With LDA, we obtain for the (110) surface plane of HfTiTaPd intermetallic (P4mm, No. 99) (9.1 Å thin film) a work function Φ of 3.88 eV.
Calculations on a neutral missing In atom (V_In) in LiZrNiIn intermetallic (F4̄3m, No. 216) (32-atom cell, chemical potentials of the pure elements) with r²SCAN+rVV10 yield an E_form of 4.64 eV.
Calculations on Ba5SrLa2In8 (I4/mmm) with HSEsol yield a computed band gap of 0.00 eV.
With PBEsol+DMFT, we obtain for Ru₂IrRhCo intermetallic (C2/c, No. 15) a computed band gap of 0.00 eV.
Calculations on the (100) surface plane of Ir₈Pd intermetallic (I4/mmm, No. 139) (8.1 Å thin film) with r²SCAN yield a surface energy per unit area of 3.12 J/m².
With LDA, we obtain for tantalum aluminum carbide (Ta₃Al₂C) (P4₁32, No. 213) (remark: doubtful: it includes the strain energy of another functional's geometry) an E_form of -0.47 eV/atom.
Calculations on a 2D sheet of tin nickel fluoride (Sn₂NiF₆) with N12 yield a conduction band minimum below the vacuum level of 5.33 eV.
Calculations on the (100) surface plane of FePt₃ intermetallic (I4/mmm, No. 139) (3.9 Å thin film) with MACE-MPA-0 (machine-learned potential) yield a surface energy per unit area of 1.95 J/m².
Calculations on a substitutional W impurity at the Ta site (W_Ta) (6-fold site) in ZrTa₂ intermetallic (P6₃/mmc, No. 194) (1 in every 24 substituted) with HSE06 yield a ΔE_sub of -0.39 eV.
With r²SCAN, we obtain for tin germanide (Sn₃Ge₄) (Cm, No. 8) a cell length a of 7.431 angstrom, a length of lattice vector b of 4.291 angstrom and a c lattice constant of 24.73 angstrom.
Calculations on radium cobalt fluoride (RaCo₂F₆) (P3̄1m, No. 162) with v2-sregTM yield a maximum site-projected spin moment of 2.736 Bohr magnetons.
Calculations on a (110) surface slab of CaPdBi intermetallic (~7 Å thick, outermost Ca replaced by Sr) with r²SCAN yield a computed band gap of 0.00 eV.
With PBEsol, we obtain for Pt₄NiPd₅Cu₂ intermetallic (I4/mmm, No. 139) an E_form of -0.06 eV/atom.
Calculations on Ga₅NP₃As (R3m, No. 160) with PET-OMAD-S+D3(BJ) (machine-learned potential) yield an E_form of -0.25 eV/atom.
With PBEsol, we obtain for V₂MoCr intermetallic (Fm3̄m, No. 225) a bulk modulus B_0 of 238 GPa.
With LDA, we obtain for the (110) surface plane of copper zinc arsenide (CuZnAs) (F4̄3m, No. 216) (8.1 Å thin film) (remark: doubtful: it includes the strain energy of another functional's geometry) a surface energy per unit area of 0.96 J/m².